DFT results

| compound | symmetry | system | functional | remark | result |
|---|---|---|---|---|---|
| LaCl3 surface with (10-10) orientation | - | reaction La* + 3 Cl* + 3 CH3SH(g) → La vacancy + La(SCH3)3(g) + 3 HCl(g) at a top La atom (originally bonded to 8 Cl), in-plane supercell area: 1.96 nm2 | rev-vdW-DF2//r²SCAN+rVV10 | r2SCAN+rVV10 missed its lab check on which materials etch | overall reaction energy per atom removed 6.98 eV |
| amorphous Ga-Zn mixed oxide with a molar Ga-to-Zn ratio of 5:1 | - | O atom (bonded to 1 Ga and 2 Zn; 3.15 Å from the defect) at interstitial H (charge +1; as a hydroxyl; nearest metals Ga at 2.4 Å, Ga at 2.4 Å, Ga at 2.5 Å, Ga at 2.9 Å and Zn at 3.1 Å) | DFT-r2SCAN | not checked against measurements; a learned potential made the glass; without the cell's charged background, about 0.2 eV higher per unit of positive charge; with the core hole its sign may differ | initial-state O 1s core-level shift (CLS) from the mean O binding energy in the defect-free film -0.08 eV; initial-state chemical shift of the O 1s XPS binding energy from the same atom's defect-free value 0.15 eV |
| Si dangling bond (backed by three Si) with B in place of the Si near the interface of SiO2 on Si0.75Ge0.25(001) strained to Si | - | 0.8 angstroms inside the Si0.75Ge0.25 from interface 2 | DFT-r2SCAN | one site in one model; shallow levels aren't counted | preferred charge state in the p-type limit (Fermi level at the Si0.75Ge0.25 VBM) 0.00 e; stable charge state at the CBM of Si0.75Ge0.25 -1 e |
| hexagonal La2O3 | P-3m1 | interstitial O next to interstitial O, charge -2, at a 6-fold site of O, C1 symmetry, local vibrational mode: the 5th highest of 6, mostly of atoms other than the defect's O and O | DFT-r2SCAN | may lie within the host's longitudinal optical band | fraction of the mode's kinetic energy on the highest-share of the 3 O atoms 2.65 Å from the defect's O 0.27; fraction of the mode's kinetic energy on one O atom 2.66 Å from the defect O atom 0.12; fraction of the mode's kinetic energy on the 2nd-highest of the 3 O atoms 2.65 Å from the defect's O 0.10; share of the mode's kinetic energy on an O 2.65 Å from the defect's O, the 3rd highest in share of 3 such 0.04 |
| ZrSiO4 | I41/amd | interstitial H next to interstitial H, charge +1, spin 1/2, about C1 symmetry, nucleus: H with 1 O at 0.99 Å, part of the defect, 2.6 Å from the atom with the most spin | DFT-HSE06 | this charge is never the stable one | ¹H principal hyperfine coupling constant (smallest in magnitude) 7.46 MHz; intermediate-magnitude principal value of the ¹H hyperfine tensor 9.64 MHz; ¹H HFC A_zz (principal value of largest magnitude) 20.9 MHz |
| amorphous In-Ga mixed oxide with a molar In-to-Ga ratio of 1:1 | - | O atom (bonded to 3 In and 1 Ga; 3.42 Å from the defect) at an O vacancy (charge +2; the missing O was bonded to 3 Ga; nearest metals Ga at 2.0 Å, Ga at 2.2 Å, Ga at 2.3 Å, Ga at 3.2 Å and In at 3.5 Å) | DFT-r2SCAN | such values missed their lab check; a learned potential made the glass | C_Q(¹⁷O) -1.95 MHz; electric-field-gradient (EFG) asymmetry η 0.60 |
| zinc-blende ZnS(110), with one H2S for each top Zn, a third of them split into SH and H | - | recoil ejection of Zn(SH) from the surface, single trajectory, recoil energy 10.83 eV, whole Zn(SH) group kicked along the outward surface normal, 3 Zn–S bonds to the surface, group's Zn atom 2.71 Å below the topmost atom, 1.22 nm² cell, 0 K | r²SCAN molecular dynamics | - | Zn(SH) displacement along the outward normal at t = 12.85 fs 0.590 Å; Zn(SH) displacement along the outward normal at t = 22.99 fs 1.03 Å; Zn(SH) displacement along the outward normal at t = 35.73 fs 1.56 Å; Zn(SH) displacement along the outward normal at t = 48.92 fs 2.07 Å; Zn(SH) displacement along the outward normal at t = 62.12 fs 2.55 Å; Zn(SH) displacement along the outward normal at t = 77.52 fs 3.05 Å |
| rhombohedral LaAlO3 | R-3c, No. 167 | nickel interstitial (Ni_i) | DD-RSH-CAM | a lower state may be missing; less sure for a partly filled d or f shell; r2SCAN misplaces the host's 4f levels; the host's gap may be too wide; this method missed its lab check | (2+/+) level relative to the valence band maximum 3.05 eV; (2+/+) level's depth below the conduction band minimum 3.36 eV |